First-principles data

HSE gives tetragonal PdNaKH2 (No. 129) an energy of formation of -0.30 eV/atom.
r²SCAN gives tetragonal ScBaO2F (No. 123) an energy of formation of -3.71 eV/atom.
r²SCAN gives cubic Co2MgGe (No. 225) an energy of formation of -0.03 eV/atom.
r²SCAN predicts that tetragonal Bi2Mn4N (No. 141) has an energy of formation of 0.04 eV/atom.
GGA-PBE predicts that orthorhombic V3Sr4O9 (No. 71) has an energy of formation of -2.65 eV/atom.
r²SCAN predicts that CrCl (I-4m2) has an energy of formation of -0.58 eV/atom.
r²SCAN predicts that monoclinic Bi5Y3Se12 (No. 6) has an energy of formation of -1.07 eV/atom.
r2SCAN+rVV10 gives triclinic PdSe5 (No. 2) an energy of formation of -0.08 eV/atom.